Computed values

Ge dangling bond bonded to two Si atoms and one Ge atom near the interface between SiO$_{2}$ and fully relaxed Si$_{0.5}$Ge$_{0.5}$(001), 0.5 Å into the Si0.5Ge0.5 from interface 2, total charge 0, reaction: Ge-H + HCl → Ge-Cl + H2
functional: DFT-HSE06
remark: one path at one site in one model; not checked against measurements
reverse barrier: 1.14 eV